With r2SCAN+D4, we obtain for a two-dimensional structure of monoclinic Bi₅SbTe₉ (#8) (2 layers) (remark: doubtful) an ionization potential of 5.2 eV. Calculations on monoclinic ordered Sn₀.₂₅Si₀.₇₅O₂ (#5) with SevenNet-0 (machine-learned potential) yield a volume of 17 Å³/atom. Calculations on the hexagonal Au₃Sc (0001) surface (#194) (7.2 Å film) with DFT (r2SCAN) (remark: doubtful: it includes the strain energy of another functional's geometry) yield a surface energy of 1.2 J/m2. Calculations on TiSnS4 (P2/m) with PBE+D3(BJ) yield a volume of 20 Å³/atom.